1. gas-phase dissociation Al2Me6 → AlMe3 + AlMe3: B2GP-PLYP-D3(BJ)//ωB97X-D3(BJ) (remark: not checked against measurements) BDE at 0 K 0.83 eV
2. IrH(CO) → Ir(CO) + H (gas phase): B2GP-PLYP-D3(BJ)//ωB97X-D3(BJ) (remark: not checked against measurements; includes a large, rough spin-orbit shift) BDE at 0 K 2.70 eV
3. gas-phase dissociation SnMe3(OCH2CF3) → SnMe2(OCH2CF3) + CH3: ωB97M-V//ωB97X-D3(BJ) (remark: not checked against measurements) BDE at 0 K 2.97 eV
4. gas-phase dissociation SiMe → Si + CH3: CCSD(T)//ωB97X-D3(BJ) (remark: not checked against measurements) BDE at 0 K 2.93 eV
5. gas-phase dissociation BH2(OEt) → BH(OEt) + H: r²SCAN-D4//ωB97X-D3(BJ) (remark: not checked against measurements) BDE at 0 K 4.21 eV
6. Si2H5Cl → SiH3SiHCl + H (gas phase), parent molecule: chlorodisilane: r²SCAN-D4//ωB97X-D3(BJ) (remark: not checked against measurements) BDE at 0 K 3.56 eV
7. the gas-phase dissociation Ir(SiH3) → Ir + SiH3: r²SCAN-D4//ωB97X-D3(BJ) (remark: not checked against measurements) BDE at 0 K 3.14 eV
8. gas-phase dissociation BMe2(OAc) → BMe2 + OAc: PBE0-D3(BJ)//ωB97X-D3(BJ) (remark: not checked against measurements) BDE at 0 K 5.48 eV
9. NiHCl → NiCl + H (gas phase): B2GP-PLYP-D3(BJ)//ωB97X-D3(BJ) (remark: not checked against measurements; spin-contaminated; an electronic state is unsure) BDE at 0 K 2.89 eV
10. SiH2FCl → SiH2Cl + F (gas phase): PBE0-D3(BJ)//ωB97X-D3(BJ) (remark: not checked against measurements) BDE at 0 K 6.32 eV
11. TaCl2Br → TaClBr + Cl (gas phase): r²SCAN-D4//ωB97X-D3(BJ) (remark: not checked against measurements; a ground state's spin is unsure) BDE at 0 K 4.81 eV
12. the gas-phase dissociation Sn(OH)(dmap) → Sn(dmap) + OH, dmap: 1-dimethylamino-2-propoxo: r²SCAN-D4//ωB97X-D3(BJ) (remark: not checked against measurements) BDE at 0 K 4.06 eV
13. gas-phase dissociation Si(NH2)(OMe) → Si(NH2) + OCH3: CCSD(T)//ωB97X-D3(BJ) (remark: not checked against measurements) BDE at 0 K 4.65 eV
14. SnFBr3 → SnBr3 + F (gas phase): ωB97M-V//ωB97X-D3(BJ) (remark: not checked against measurements) BDE at 0 K 4.54 eV
15. gas-phase dissociation GeEtCl3 → GeEtCl2 + Cl: r²SCAN-D4//ωB97X-D3(BJ) (remark: not checked against measurements) BDE at 0 K 3.93 eV
16. gas-phase dissociation TeMeBr → TeMe + Br: ωB97M-V//ωB97X-D3(BJ) (remark: not checked against measurements) BDE at 0 K 2.05 eV
17. BClI → BCl + I (gas phase): PBE0-D3(BJ)//ωB97X-D3(BJ) (remark: not checked against measurements) BDE at 0 K 2.23 eV
18. GeF4 → GeF3 + F (gas phase): ωB97M-V//ωB97X-D3(BJ) (remark: not checked against measurements) BDE at 0 K 5.20 eV
19. gas-phase dissociation Te(NH2)(NEtMe) → Te(NH2) + NEtMe: PBE0-D3(BJ)//ωB97X-D3(BJ) (remark: not checked against measurements) BDE at 0 K 1.74 eV
20. BF2(NH3) → BF(NH3) + F (gas phase): ωB97M-V//ωB97X-D3(BJ) (remark: not checked against measurements; a ligand is only loosely held, with no true bond) BDE at 0 K 5.42 eV
21. gas-phase dissociation ZnEt(OMe) → ZnEt + OCH3: ωB97M-V//ωB97X-D3(BJ) (remark: not checked against measurements) BDE at 0 K 3.61 eV
22. gas-phase dissociation InMe3(C2H4) → InMe3 + C2H4: B2GP-PLYP-D3(BJ)//ωB97X-D3(BJ) (remark: not checked against measurements) BDE at 0 K 0.29 eV
23. gas-phase dissociation AlF3(NCMe) → AlF3 + MeCN, NCMe: acetonitrile: B2GP-PLYP-D3(BJ)//ωB97X-D3(BJ) (remark: not checked against measurements) BDE at 0 K 1.36 eV
24. gas-phase dissociation GeCl4(PMe3) → GeCl3(PMe3) + Cl: PBE0-D3(BJ)//ωB97X-D3(BJ) (remark: not checked against measurements) BDE at 0 K 3.15 eV